Computed values

Al₈SbAs₇ [F-43m], interstitial Mn atom (Mnᵢ), atomically ordered alloy
functional: DFT-HSE06
remark: a lower state may be missing; this method missed its lab check on levels
ZPL energy for hole capture by the +1 charge state: 1.20 eV
Franck–Condon shift for hole capture at charge +1: 0.19 eV
mean phonon energy Eph for capture of a hole by the +1 charge state: 35 meV
lower bound on the Huang–Rhys factor S for hole capture in charge state +1: 5.3
classical activation barrier to radiationless hole capture at a centre of charge +1: 1.35 eV
free-to-bound emission peak (radiative hole capture, initial q = +1): 1.01 eV

the aqueous cleavage of the In-O bond of In(OH)2(H2O)-OSn(OH)3 (a cluster model of an oxide of In, Ga, Zn or Sn, such as IGZO or ITO) by H2O2 (keeping its O-O bond), 3 further explicit waters, etchant at 1 mol/L, a path on which the metal first binds the new group
functional: LC-ωPBE-D3(BJ)/SMD//B3LYP-D4
remark: this method missed its lab check; includes the metal's uptake of water; the metal may hold too few waters; forms with a further bridge, which can be much lower, were left out
Gibbs energy change ΔG for forming the prereaction complex from the separated reactants at 25 °C: -88.2 kJ/mol
Gibbs free energy of the first transition state (In-O bond formation) relative to the separated reactants at 25 °C: -58.9 kJ/mol
Gibbs energy with respect to the infinitely separated reactants of the intermediate with the bond intact and a new group other than water coordinated to the metal at 25 °C: -83.1 kJ/mol
Gibbs energy of the In–O cleavage transition state (TS2) at 25 °C measured from the reactants at infinite separation: -35.8 kJ/mol
G_rel of the product complex (25 °C, reference: infinitely separated reactants): -53.5 kJ/mol

gaseous GeCl3(OAc), name: (acetato)trichlorogermane
functional: G0W0@ωB97X-D3(BJ)//ωB97X-D3(BJ)
remark: not checked against measurements
negative of the energy of occupied level 16 relative to vacuum, counted from the highest, degenerate levels grouped: 20.4 eV
negative of the energy of occupied level 17 relative to vacuum, counted from the highest, degenerate levels grouped: 24.8 eV
negative of the energy of occupied level 18 relative to vacuum, counted from the highest, degenerate levels grouped: 25.5 eV
negative of the energy of occupied level 19 relative to vacuum, counted from the highest, degenerate levels grouped: 26.7 eV
negative of the energy of occupied level 20 relative to vacuum, counted from the highest, degenerate levels grouped: 31.4 eV
negative of the energy of occupied level 21 relative to vacuum, counted from the highest, degenerate levels grouped: 34.1 eV

bare Ir(111), ordered monolayer of the alkyne C8H6 (R-C≡CH → RCC* + ½ H2, R = phenyl), 3.93 molecules per nm², 2 per cell
functional: r²SCAN+rVV10 on rev-vdW-DF2 geometries
remark: this kind of calculation missed its lab check; such changes were mostly too negative
work function shift relative to the uncoated surface: -2.37 eV

bare α-Al2O3(0001), ordered monolayer of the phosphonic acid C11H26NO3P (R-PO(OH)2 → RPO3H* + H*, R = 11-aminoundecyl, H* on a surface anion), 2.56 molecules per nm², 1 per cell
functional: rev-vdW-DF2
remark: this kind of calculation missed its lab check; such changes were mostly too negative; protons moved, so the layer isn't quite the equation's product; includes a rearrangement of the surface
vacuum level shift ΔE_vac on coating, excluding band bending: -0.13 eV

MoO2Br adsorbed on Si-terminated Mo3Si(110) precovered with 17.7 Si per nm², 1.35 nm² cell
functional: RPBE//rev-vdW-DF2
remark: the same calculation in rev-vdW-DF2 missed its lab check on clean surfaces; the surface itself rearranges; the search may have missed a lower arrangement of the layer
Ead (negative = bound): -2.22 eV

phosphorus at the coincidence interface joining Cu(111) to a graphene bilayer, one solute per 0.66 nm² of interface, 12:13 surface-cell match, rotation angle 16.1°, graphene under -1.5% and -1.5% in-plane strain
functional: r²SCAN+rVV10
remark: not checked against measurements; an idealized interface, with no sites tried inside the graphene
E_seg at the most favorable segregation site, relative to a substitutional site in bulk Cu (negative if bound): -1.00 eV

reaction W(CH3)* → W* + CH3* on Si-terminated tetragonal WSi2(112) precovered with 4.8 CH per nm², lateral cell area: 1.24 nm²
functional: optB88-vdW//rev-vdW-DF2
remark: this method puts whole depositions too far uphill; the surface itself rearranges; the layer rearranges into a higher form than its reference, and a lower one may exist
surface reaction energy ΔE, each adsorbate in its own cell: -0.10 eV